First-principles data

Hg2STe in P3m1, #156, -0.5% equibiaxial strain in (0001)
functional: Stillinger-Weber (force field)
lowest Γ-point phonon frequency excluding acoustic modes (imaginary reported as negative): 45.09 cm^-1

rock salt YAs
functional: optB86b-vdW
Poisson's ratio (Voigt–Reuss–Hill average): 0.227
polycrystalline longitudinal elastic wave velocity vl: 5.222 km s⁻¹
transverse elastic wave velocity in the polycrystal: 3.105 km s⁻¹
Debye temperature derived from elastic moduli: 353.5 K

YFe5 in P6/mmm, #191, -1% equibiaxial strain in (0001)
functional: PBEsol
calculated band gap Eg: 0.0 eV

GeSi3O8 in C2, #5, -1% [010] uniaxial strain
functional: optB88-vdW
CBM effective mass: 0.57 m_e